1. the gas-phase protolysis SnCl2 + HN(CH3)2 → Sn(N(CH3)2)Cl + HCl: PW6B95-D3(BJ)//ωB97X-D3(BJ) ΔHr(T = 298 K) 75.5 kJ mol⁻¹